DFT results

Within TASK, O vacancy with added F near the amorphous ZrO$_2$/amorphous Al$_2$O$_3$ interface (0.1 angstroms inside the Al$_2$O$_3$ (amorphous) from interface 1) (remark: one site in one model; the defect moves or rebonds away from this site; includes a wider rearrangement of the stack; the same calculation in HSE06 missed its lab check) is found to have a (+1/-1) charge transition level above the a-ZrO$_2$ VBM of 4.06 eV.

near-interfacial O_i defect in an a-ZrO$_2$/a-SiO$_2$ stack (depth of 0.8 Å in amorphous ZrO$_2$ from interface 1, 2 O neighbor(s) in charge state +2, 3 Zr neighbor(s) in charge state -2) was studied in r2SCAN meta-GGA (remark: one site in one model; a metastable level in HSE06; the defect moves or rebonds away from this site; its depth differs with its charge; the same calculation in HSE06 missed its lab check), where its (+1/0) charge transition level above the a-ZrO$_2$ VBM equals 0.44 eV.